Calculated properties

r²SCAN+rVV10 run on α-cristobalite SiO2(101) with 4.9 Si-H per nm², etch step (*O)3SiH + HF(g) + HF(g) → (*O)3SiF + HF(g) + H2(g) (HF replacing H, with a second HF as the proton's relay), lateral cell size: 1.63 nm² (remark: charges from the smooth valence density) finished: Bader charge of the reacting Si atom at the transition state = 3.19 e